At the rev-vdW-DF2//PBE0-D3(BJ) level, the gas-phase reaction Al(EtCp)I2 → AlHI2 + cyclo[C(CHCH3)CHCHCHCH] (remark: the same calculation in ωB97M-V missed its lab check on main-group barriers; the saddle lies below the separated products; a bond opens before this saddle, over an unknown barrier) shows an Eyring activation enthalpy at 298 K (single step) of 147.9 kJ mol⁻¹.
According to transition-state theory with Eckart tunneling on PBE0-D3(BJ)//ωB97X-D3(BJ), the gas-phase reaction SiCl(CH3)3 + Si(NH2)(OSiH3)3 → Si(CH3)3(NH2) + SiCl(OSiH3)3 (second reactant: a molecular model of an amino group on oxide; surface modeled: silicon oxynitride) (remark: not checked against measurements) has a common logarithm of the high-pressure limiting rate coefficient in cm³ molecule⁻¹ s⁻¹ at 100 °C of -28.8, a common logarithm of the high-pressure limiting rate coefficient in cm³ molecule⁻¹ s⁻¹ at 200 °C of -26.4, a common logarithm of the high-pressure limiting rate coefficient in cm³ molecule⁻¹ s⁻¹ at 300 °C of -24.9 and a common logarithm of the high-pressure limiting rate coefficient in cm³ molecule⁻¹ s⁻¹ at 400 °C of -23.8.
According to B2GP-PLYP-D3(BJ)//ωB97X-D3(BJ), the gas-phase EI fragmentation pathway CHFCl + e⁻ → CFCl + H⁺ + 2e⁻ (remark: not checked against measurements) has a thermochemical onset at 0 K of 16.85 eV.
At the r2SCAN+rVV10 level, bis(ethylcyclopentadienyl)ruthenium adsorbed on a full inhibitor layer of hexafluoroacetylacetone (enol) (bound by Hhfac → C5HO2F6* + ½ H2; 2.5 per nm²) on clean Ru(0001) (1.57 nm² supercell) shows a nearest-neighbor distance from the molecule's H to inhibitor F of 2.51 Å, a precursor Ru height relative to the top of the undisturbed layer (highest heavy atom) of 1.5 Å and a total Bader charge of the adsorbed molecule of 0.28 e.
According to rev-vdW-DF2//r2SCAN+rVV10, NO2 adsorbed on α-cristobalite SiO2(101) with 4.9 single silanols per nm² (coverage 0.61 per nm², intact) (remark: the same calculation in r2SCAN+rVV10 missed its lab check) has an adsorption energy (negative if bound) of -0.20 eV.
At the PBE0-D3(BJ)//ωB97X-D3(BJ) level, the gas-phase dissociative electron attachment e⁻ + (CH2SiCl2)2 → C2H4Cl3Si2 (SMILES Cl[Si]1C[Si](Cl)(Cl)C1) + Cl⁻ (parent molecule: 1,1,3,3-tetrachloro-1,3-disilacyclobutane) (remark: not checked against measurements) shows a thermochemical onset at 0 K of 1.14 eV.
According to r²SCAN, Au migration by the vacancy mechanism in RuAl in Pm-3m (on Ru's site, paired with a vacancy of Ru) has a Bader charge of Au in the lowest-energy configuration of -1.81 e, a m_Au, lowest-energy state of 0.0 μ_B, a relaxation volume in the lowest-energy state of 2.0 Å3, a d_min(Au-Al) in the lowest-energy configuration of 2.68 Å and a d_min(Au-Ru) in the lowest-energy configuration of 2.92 Å.
According to PBEsol ΔSCF on r2SCAN geometries, a zirconium–oxygen divacancy in monoclinic ZrO2 in P21/c, monoclinic (charge -2, on the O site with 3 Zr at 2.05 to 2.16 Å, atom: Zr with 7 O at 1.94 to 2.36 Å, 3.9 Å from the defect) (remark: such values missed their lab check, which had only other elements) has a binding-energy shift of the Zr 3d photoemission peak from its position in the defect-free material of -0.68 eV.